DFT results

Compound, Space group, Case, Method, Remark, Result
Ta2NbCN2, "Amm2, No. 38", -, r²SCAN, -, electronic density of states near the Fermi level (within about 0.4 eV) 0.229 states/eV per atom
Ta2TiWC2N2, "P3m1, No. 156", superlattice with a 1 + 1 repeat, PW91, -, calculated electronic band gap 0.00 eV
HfWO4, P21, -, PBE, -, calculated electronic band gap 0.00 eV
WMoS4, "P-6m2, No. 187", -, GFN1-xTB (tight binding), doubtful: it relaxed to a cell whose proportions differ from the given one's by over 8%, volume per atom 17.3 Å³ per atom
HfZrSO, "P3m1, No. 156", superlattice with a 1 + 1 repeat, MACE-MPA-0+D3(BJ) (machine-learned potential), -, volume per atom 14.7 Å³ per atom
ScInN2, "P3m1, No. 156", superlattice with a 2 + 2 repeat, PBEsol, -, hole eff. mass (directional harmonic avg.) 0.548 m0
W6ReMo, "P2/m, No. 10", superlattice with a 2 + 2 repeat, PBEsol, -, volume per atom 15.5 Å³ per atom
Cd2Hg2Zn2Se3S3, "Pm, No. 6", superlattice with a 1 + 1 repeat, PET-OMat-S (machine-learned potential), -, volume per atom 26.1 Å³ per atom